Compound & Symmetry & Functional & Result \\
\hline
Cr$_{2}$Na$_{3}$S$_{6}$U & C2/m, monoclinic & DFT-r2SCAN & μ_Cr 3.09 Bohr magnetons; μ_U 2.17 Bohr magnetons \\
Br$_{5}$Fr$_{2}$Ni & I4mm, tetragonal & r2SCAN+U+rVV10 & μ_Ni 1.27 Bohr magnetons \\
Fe$_{4}$P$_{2}$Ti & P4$_{2}$/mnm, tetragonal & DFT-r2SCAN & μ_Ti -0.12 Bohr magnetons; μ_Fe 2.39 Bohr magnetons; μ_P -0.04 Bohr magnetons \\
Li$_{3}$PaPu$_{2}$S$_{6}$ & C2/m, monoclinic & DFT-r2SCAN & μ_Pa 0.98 Bohr magnetons; μ_Pu 4.96 Bohr magnetons \\
AgCaF$_{6}$Ru & P4$_{2}$nm, tetragonal & DFT-r2SCAN & μ_Ru 0.65 Bohr magnetons \\
YMg14Mn & Amm2 & DFT-r2SCAN & μ_Mn 4.35 Bohr magnetons \\
PPtTi & P$\bar{6}$2m, hexagonal & DFT-r2SCAN & μ_Ti 0.14 Bohr magnetons \\
InPd$_{6}$W & P4/mmm, tetragonal & DFT-r2SCAN & μ_W 0.47 Bohr magnetons \\
HgIn2NpCl6 & R3 & r2SCAN+U & μ_Np 2.89 Bohr magnetons \\
C18H22CoN4O16 & P-1 & r2SCAN+rVV10 & μ_Co 2.58 Bohr magnetons \\
Br$_{4}$Cs$_{2}$F$_{2}$Pu & C2/m, monoclinic & r2SCAN+rVV10 & μ_Pu 3.48 Bohr magnetons \\
Ga$_{3}$NiY$_{4}$ & Pmm2, orthorhombic & DFT-r2SCAN & μ_Ni 0.11 Bohr magnetons \\